Computed values

Li7CuFe2O10 [C2] by r2SCAN → largest atomic moment 2.30 μB, magnetisation 0.00 T, lead of parallel spins over the best other order -11 meV per magnetic atom
potassium trifluoroargentate(II) (KAgF3) [P21/c] by r2SCAN (remark: the magnetic order is undecided) → net moment 0.00 μB per atom
Y3Ni2Ge3Si [Amm2] by r2SCAN → theoretical band gap 0.00 eV
CaFe2GeO6 [C2] by r2SCAN+U → net moment 0.00 μB per atom
TaCoRhAl [F-43m] by r2SCAN → density 10.86 g/cm³, energy above competing phases 42 meV/atom, cohesive energy 6.07 eV/atom, states at Fermi level 0.15 per eV per atom
Nb6RhSb [Pm-3] by PBE → net moment 0.00 μB per atom
rock-salt RbCl [Fm-3m] by PBEsol, Reuss's bound at 300 K → Reuss bulk modulus at 300 K by PBEsol 14 GPa [expt.: bulk modulus 15.6 GPa (NaCl structure, 298 K, adiabatic)]
spinel ZnSc2S4 by r2SCAN+rVV10 → density 3.30 g/cm³, energy above competing phases 2 meV/atom, cohesive energy 5.06 eV/atom
Co2ClF5 [C2] by r2SCAN → energy of formation -1.88 eV per atom
Co8O(PO4)4Cl3 [P1] by HSE06 → largest atomic moment 2.84 μB, magnetisation 0.03 T
Fe2O(AsO4) [Pnnm] by r2SCAN+U → net moment 0.00 μB per atom
CoMnF4 [Cmmm] by HSE06 → net moment 0.00 μB per atom
LiVTe2 [P-3m1] by r2SCAN → net moment 0.51 μB per atom
Nb5Si3C [P63/mcm] by PBE → volume 14.8 Å³ per atom
Tl3SbS4 [I-43m] by r2SCAN → theoretical least direct gap 1.78 eV
NaLiTiO3 [C2/m] by HSE06 → theoretical least direct gap 4.96 eV, density 3.52 g/cm³